{"compound": "Cu2PtNi", "space_group": "P3m1", "method": "SevenNet-0 (machine-learned potential)", "lowest zone-center optical phonon frequency (negative if imaginary) [cm⁻¹]": 58.00}
{"compound": "fluorite-type PtAl2", "space_group": "Fm-3m", "system": "-2% biaxial strain in the (001) plane", "method": "GGA-PBE", "lowest zone-center optical phonon frequency (negative if imaginary) [cm⁻¹]": 234.4}
{"compound": "MgLi2SiS4", "space_group": "Pmn21", "method": "GGA-PBE", "lowest zone-center optical phonon frequency (negative if imaginary) [cm⁻¹]": 83.32}
{"compound": "Al4TeSe2S", "space_group": "P3m1", "method": "PBE+D3(BJ)", "lowest zone-center optical phonon frequency (negative if imaginary) [cm⁻¹]": 22.83}
{"compound": "Ga2AlN3", "space_group": "R3", "system": "+2.4% biaxial strain in the (0001) plane, other dimensions held", "method": "GGA-PBE", "lowest zone-center optical phonon frequency (negative if imaginary) [cm⁻¹]": 153.2, "relative permittivity ε_r (electronic contribution, averaged over directions)": 5.653}
{"compound": "LuGe2TaO6", "space_group": "Fm-3m", "method": "MACE-MPA-0 (machine-learned potential)", "lowest zone-center optical phonon frequency (negative if imaginary) [cm⁻¹]": -269.2}
{"compound": "ordered Sn0.5Si0.5C", "space_group": "P-4m2", "system": "constrained to the GeSiC2 lattice", "method": "GGA-PBEsol", "lowest zone-center optical phonon frequency (negative if imaginary) [cm⁻¹]": 230.3, "relative permittivity ε_r (electronic contribution, averaged over directions)": 7.865, "zero-frequency electronic refractive index (directional average)": 2.804, "linear birefringence (e-ray index minus o-ray index)": 0.035}
{"compound": "Si-XII", "method": "SevenNet-0 (machine-learned potential)", "lowest zone-center optical phonon frequency (negative if imaginary) [cm⁻¹]": 105.7}
{"compound": "trigonal Te", "space_group": "P3121", "method": "r²SCAN", "lowest zone-center optical phonon frequency (negative if imaginary) [cm⁻¹]": 81.62}
{"compound": "LaB6", "space_group": "Pm-3m", "method": "GGA-PBEsol", "lowest zone-center optical phonon frequency (negative if imaginary) [cm⁻¹]": 186.2}
{"compound": "B2NP", "space_group": "R3m", "system": "+3% (0001) biaxial strain, out-of-plane dimension fixed", "method": "GFN1-xTB (tight binding)", "lowest zone-center optical phonon frequency (negative if imaginary) [cm⁻¹]": 281.9}
{"compound": "4H-Ag", "method": "GGA-PBEsol", "lowest zone-center optical phonon frequency (negative if imaginary) [cm⁻¹]": 52.54}